First-principles data

Crystal & Space group & Functional & Result \\
\hline
KZnSb & P6$_3$/mmc & r2SCAN+rVV10 & rms displacement of K along c at 298 K 0.137 Å; root mean square atomic displacement (K, ⊥ c, 298 K) 0.148 Å; rms displacement of Zn along c at 298 K 0.145 Å; root mean square atomic displacement (Zn, ⊥ c, 298 K) 0.104 Å; rms displacement of Sb along c at 298 K 0.158 Å; root mean square atomic displacement (Sb, ⊥ c, 298 K) 0.093 Å \\
NaHF2 & R-3m & DFT (r2SCAN) & rms displacement of Na along c at 298 K 0.146 Å; root mean square atomic displacement (Na, ⊥ c, 298 K) 0.143 Å; rms displacement of H along c at 298 K 0.161 Å; root mean square atomic displacement (H, ⊥ c, 298 K) 0.173 Å; rms displacement of F along c at 298 K 0.123 Å; root mean square atomic displacement (F, ⊥ c, 298 K) 0.165 Å \\
CrSbO$_4$ & Cmmm & r2SCAN+U & rms displacement of Cr along the a axis at 298 K 0.053 Å; rms displacement u$_{rms}$ of Cr along [010] at T = 298 K 0.053 Å; rms displacement of Cr along c at 298 K 0.049 Å; rms displacement of Sb along the a axis at 298 K 0.047 Å; rms displacement u$_{rms}$ of Sb along [010] at T = 298 K 0.055 Å; rms displacement of Sb along c at 298 K 0.043 Å \\
SrCaYRuO6 & Pc & DFT (r2SCAN) & rms displacement of Sr along the a axis at 298 K 0.083 Å; rms displacement u$_{rms}$ of Sr along [010] at T = 298 K 0.083 Å; rms displacement of Sr along c at 298 K 0.084 Å; rms displacement of Ca along the a axis at 298 K 0.090 Å; rms displacement u$_{rms}$ of Ca along [010] at T = 298 K 0.085 Å; rms displacement of Ca along c at 298 K 0.095 Å \\
LiBaBS$_3$ & P2$_1$/c & DFT (r2SCAN) & rms displacement of Li along the a axis at 298 K 0.167 Å; rms displacement u$_{rms}$ of Li along [010] at T = 298 K 0.135 Å; rms displacement of Li along c at 298 K 0.160 Å; rms displacement of Ba along the a axis at 298 K 0.123 Å; rms displacement u$_{rms}$ of Ba along [010] at T = 298 K 0.119 Å; rms displacement of Ba along c at 298 K 0.116 Å \\
CaPd(CO$_3$)$_2$ & R-3 & DFT (r2SCAN) & rms displacement of Ca along c at 298 K 0.088 Å; root mean square atomic displacement (Ca, ⊥ c, 298 K) 0.089 Å; rms displacement of Pd along c at 298 K 0.086 Å; root mean square atomic displacement (Pd, ⊥ c, 298 K) 0.075 Å; rms displacement of C along c at 298 K 0.092 Å; root mean square atomic displacement (C, ⊥ c, 298 K) 0.082 Å \\
Ba$_2$HfSe$_2$S$_2$ & I4/mmm & r2SCAN+rVV10 & rms displacement of S along c at 298 K 0.122 Å; root mean square atomic displacement (S, ⊥ c, 298 K) 0.100 Å \\
Ca$_2$CuRuO$_6$ & P2$_1$/c & DFT (r2SCAN) & rms displacement of Ca along the a axis at 298 K 0.082 Å; rms displacement u$_{rms}$ of Ca along [010] at T = 298 K 0.079 Å; rms displacement of Ca along c at 298 K 0.083 Å; rms displacement of Cu along the a axis at 298 K 0.064 Å; rms displacement u$_{rms}$ of Cu along [010] at T = 298 K 0.064 Å; rms displacement of Cu along c at 298 K 0.063 Å \\
Sr$_6$FeIr$_2$O$_{12}$ & C2/m & r2SCAN+U & rms displacement of Ir along the a axis at 298 K 0.049 Å; rms displacement u$_{rms}$ of Ir along [010] at T = 298 K 0.050 Å; rms displacement of Ir along c at 298 K 0.056 Å; rms displacement of O along the a axis at 298 K 0.097 Å; rms displacement u$_{rms}$ of O along [010] at T = 298 K 0.097 Å; rms displacement of O along c at 298 K 0.092 Å \\
KNa2GaO3 & Pnma & DFT (r2SCAN) & rms displacement of Ga along the a axis at 298 K 0.073 Å; rms displacement u$_{rms}$ of Ga along [010] at T = 298 K 0.072 Å; rms displacement of Ga along c at 298 K 0.080 Å; rms displacement of O along the a axis at 298 K 0.112 Å; rms displacement u$_{rms}$ of O along [010] at T = 298 K 0.109 Å; rms displacement of O along c at 298 K 0.106 Å \\
NdVO$_4$ & I4$_1$/amd & DFT (r2SCAN) & rms displacement of Nd along c at 298 K 0.060 Å; root mean square atomic displacement (Nd, ⊥ c, 298 K) 0.078 Å; rms displacement of V along c at 298 K 0.056 Å; root mean square atomic displacement (V, ⊥ c, 298 K) 0.078 Å; rms displacement of O along c at 298 K 0.084 Å; root mean square atomic displacement (O, ⊥ c, 298 K) 0.108 Å \\
ferroelectric NaNO$_2$ & - & DFT (r2SCAN) & rms displacement of Na along the a axis at 298 K 0.158 Å; rms displacement u$_{rms}$ of Na along [010] at T = 298 K 0.134 Å; rms displacement of Na along c at 298 K 0.138 Å; rms displacement of N along the a axis at 298 K 0.172 Å; rms displacement u$_{rms}$ of N along [010] at T = 298 K 0.128 Å; rms displacement of N along c at 298 K 0.126 Å \\
CdCl$_2$ & R-3m & r2SCAN+rVV10 & rms displacement of Cd along c at 298 K 0.187 Å; root mean square atomic displacement (Cd, ⊥ c, 298 K) 0.115 Å; rms displacement of Cl along c at 298 K 0.143 Å; root mean square atomic displacement (Cl, ⊥ c, 298 K) 0.132 Å \\
CsK2Ag3Bi2 & R-3m & r2SCAN+rVV10 & rms displacement of Cs along c at 298 K 0.179 Å; root mean square atomic displacement (Cs, ⊥ c, 298 K) 0.151 Å; rms displacement of K along c at 298 K 0.179 Å; root mean square atomic displacement (K, ⊥ c, 298 K) 0.156 Å; rms displacement of Ag along c at 298 K 0.153 Å; root mean square atomic displacement (Ag, ⊥ c, 298 K) 0.167 Å \\
BiSe2 & C2/m & r2SCAN+rVV10 & rms displacement of Bi along the a axis at 298 K 0.116 Å; rms displacement u$_{rms}$ of Bi along [010] at T = 298 K 0.128 Å; rms displacement of Bi along c at 298 K 0.129 Å; rms displacement of Se along the a axis at 298 K 0.125 Å; rms displacement u$_{rms}$ of Se along [010] at T = 298 K 0.111 Å; rms displacement of Se along c at 298 K 0.117 Å \\
Sc3AlO6 & R-3 & DFT (r2SCAN) & rms displacement of Sc along c at 298 K 0.061 Å; root mean square atomic displacement (Sc, ⊥ c, 298 K) 0.058 Å; rms displacement of Al along c at 298 K 0.061 Å; root mean square atomic displacement (Al, ⊥ c, 298 K) 0.058 Å; rms displacement of O along c at 298 K 0.070 Å; root mean square atomic displacement (O, ⊥ c, 298 K) 0.066 Å \\
SmNiGa$_2$ & Cmmm & DFT (r2SCAN) & rms displacement of Sm along the a axis at 298 K 0.087 Å; rms displacement u$_{rms}$ of Sm along [010] at T = 298 K 0.081 Å; rms displacement of Sm along c at 298 K 0.085 Å; rms displacement of Ni along the a axis at 298 K 0.084 Å; rms displacement u$_{rms}$ of Ni along [010] at T = 298 K 0.069 Å; rms displacement of Ni along c at 298 K 0.084 Å \\
AlB2-type CrB$_2$ & P6/mmm & DFT (r2SCAN) & rms displacement of Cr along c at 298 K 0.054 Å; root mean square atomic displacement (Cr, ⊥ c, 298 K) 0.056 Å; rms displacement of B along c at 298 K 0.068 Å; root mean square atomic displacement (B, ⊥ c, 298 K) 0.055 Å \\
ScGeTaO6 & P42nm & DFT (r2SCAN) & rms displacement of Sc along c at 298 K 0.055 Å; root mean square atomic displacement (Sc, ⊥ c, 298 K) 0.071 Å; rms displacement of Ge along c at 298 K 0.050 Å; root mean square atomic displacement (Ge, ⊥ c, 298 K) 0.058 Å; rms displacement of Ta along c at 298 K 0.048 Å; root mean square atomic displacement (Ta, ⊥ c, 298 K) 0.058 Å \\
Rb2GeSi3O9 & P63/m & DFT (r2SCAN) & rms displacement of Rb along c at 298 K 0.105 Å; root mean square atomic displacement (Rb, ⊥ c, 298 K) 0.108 Å; rms displacement of Ge along c at 298 K 0.054 Å; root mean square atomic displacement (Ge, ⊥ c, 298 K) 0.064 Å; rms displacement of Si along c at 298 K 0.064 Å; root mean square atomic displacement (Si, ⊥ c, 298 K) 0.062 Å \\
BaLaAgTe2Se & Cmcm & r2SCAN+rVV10 & rms displacement of La along the a axis at 298 K 0.088 Å; rms displacement u$_{rms}$ of La along [010] at T = 298 K 0.104 Å; rms displacement of La along c at 298 K 0.091 Å; rms displacement of Te along the a axis at 298 K 0.102 Å; rms displacement u$_{rms}$ of Te along [010] at T = 298 K 0.100 Å; rms displacement of Te along c at 298 K 0.107 Å \\
CaCu$_2$Si$_2$ & I4/mmm & DFT (r2SCAN) & rms displacement of Ca along c at 298 K 0.087 Å; root mean square atomic displacement (Ca, ⊥ c, 298 K) 0.077 Å; rms displacement of Cu along c at 298 K 0.081 Å; root mean square atomic displacement (Cu, ⊥ c, 298 K) 0.092 Å; rms displacement of Si along c at 298 K 0.077 Å; root mean square atomic displacement (Si, ⊥ c, 298 K) 0.079 Å \\
Ho$_2$Cu(SO$_4$)$_2$(TeO$_3$)$_2$ & P-1 & DFT (r2SCAN) & rms displacement of Ho along the a axis at 298 K 0.077 Å; rms displacement u$_{rms}$ of Ho along [010] at T = 298 K 0.075 Å; rms displacement of Ho along c at 298 K 0.079 Å; rms displacement of Cu along the a axis at 298 K 0.072 Å; rms displacement u$_{rms}$ of Cu along [010] at T = 298 K 0.096 Å; rms displacement of Cu along c at 298 K 0.089 Å \\
Ca$_2$MnTiO$_6$ & P2$_1$/c & r2SCAN+U & rms displacement of Ti along the a axis at 298 K 0.059 Å; rms displacement u$_{rms}$ of Ti along [010] at T = 298 K 0.059 Å; rms displacement of Ti along c at 298 K 0.059 Å; rms displacement of O along the a axis at 298 K 0.073 Å; rms displacement u$_{rms}$ of O along [010] at T = 298 K 0.076 Å; rms displacement of O along c at 298 K 0.074 Å \\